Computed values

Formula	Symmetry	Theory	Result
monoclinic CsLaVSe$_{4}$	P2$_{1}$/m, #11	r²SCAN+rVV10	local magnetic moment on V 0.94 Bohr magnetons
tetragonal NpBr$_{4}$F	I4/m, #87	r²SCAN+rVV10	local magnetic moment on Np 2.19 Bohr magnetons; local magnetic moment on Br -0.12 Bohr magnetons
tetragonal CrPd$_{12}$Pt$_{3}$	P4/mmm, #123	r2SCAN	local magnetic moment on Cr -3.26 Bohr magnetons
Sc6Co5Zn	Immm	r2SCAN	local magnetic moment on Zn -0.09 Bohr magnetons
tetragonal ScHfCu$_{4}$	P4/mmm, #123	r2SCAN	local magnetic moment on Hf 0.12 Bohr magnetons
hexagonal Sc$_{2}$VFe$_{3}$	P6$_{3}$/mmc, #194	r2SCAN	local magnetic moment on Sc -0.55 Bohr magnetons; local magnetic moment on V -1.90 Bohr magnetons; local magnetic moment on Fe 2.41 Bohr magnetons
trigonal NaLiCrCl$_{6}$	P312, #149	r²SCAN+U	local magnetic moment on Cr 2.51 Bohr magnetons; local magnetic moment on Cl -0.11 Bohr magnetons
Rb2Cu(H2P2O7)2·2H2O	P-1	r²SCAN+U	local magnetic moment on Cu 0.79 Bohr magnetons
tetragonal LaScIn	P4/nmm, #129	r2SCAN	local magnetic moment on La 0.24 Bohr magnetons; local magnetic moment on Sc 0.35 Bohr magnetons; local magnetic moment on In -0.08 Bohr magnetons
tetragonal Mn$_{3}$Co$_{4}$Al	I4/mmm, #139	r2SCAN	local magnetic moment on Co 1.02 Bohr magnetons; local magnetic moment on Al -0.12 Bohr magnetons
orthorhombic La$_{2}$AlSn$_{2}$	Immm, #71	r2SCAN	local magnetic moment on La 0.11 Bohr magnetons
cubic Co$_{3}$CdN	Pm-3m, #221	r2SCAN	local magnetic moment on Co 1.25 Bohr magnetons; local magnetic moment on Cd -0.06 Bohr magnetons; local magnetic moment on N 0.12 Bohr magnetons
orthorhombic Sc$_{5}$Mn$_{2}$Al$_{4}$	Pbam, #55	r2SCAN	local magnetic moment on Mn 3.48 Bohr magnetons
rhombohedral V$_{3}$Mn$_{4}$Si	R-3m, #166	r2SCAN	local magnetic moment on Si -0.05 Bohr magnetons
tetragonal Ni$_{2}$RhPd	I4/mmm, #139	r2SCAN	local magnetic moment on Ni 0.99 Bohr magnetons; local magnetic moment on Rh 0.94 Bohr magnetons; local magnetic moment on Pd 0.35 Bohr magnetons
tetragonal vanadium dioxide (VO$_{2}$)	I4/m, #87	r²SCAN+U	local magnetic moment on V 0.80 Bohr magnetons
Tl2Co3AcF12	R-3	r²SCAN+U	local magnetic moment on Co 2.82 Bohr magnetons
monoclinic NiPd	C2/m, #12	r2SCAN	local magnetic moment on Ni 0.97 Bohr magnetons; local magnetic moment on Pd 0.26 Bohr magnetons
tetragonal NbFeCo$_{2}$	P4/mmm, #123	r2SCAN	local magnetic moment on Nb 0.04 Bohr magnetons; local magnetic moment on Fe 3.24 Bohr magnetons; local magnetic moment on Co 1.73 Bohr magnetons
monoclinic Sr$_{6}$CrRu$_{2}$O$_{12}$	C2/m, #12	r²SCAN+U	local magnetic moment on Cr -2.25 Bohr magnetons; local magnetic moment on Ru 1.26 Bohr magnetons
monoclinic FrMnF$_{4}$·2H$_{2}$O	C2/c, #15	r²SCAN+U	local magnetic moment on Mn 3.29 Bohr magnetons
monoclinic Rb$_{5}$ThO$_{5}$	C2/m, #12	r2SCAN	local magnetic moment on Th 0.06 Bohr magnetons
tetragonal MnCrTiO$_{6}$	P4$_{2}$nm, #102	r²SCAN+U	local magnetic moment on Mn 2.65 Bohr magnetons; local magnetic moment on Cr 1.78 Bohr magnetons; local magnetic moment on Ti 0.06 Bohr magnetons
hexagonal CrNi$_{6}$Rh	P-6m2, #187	r2SCAN	local magnetic moment on Cr 2.85 Bohr magnetons; local magnetic moment on Rh 1.02 Bohr magnetons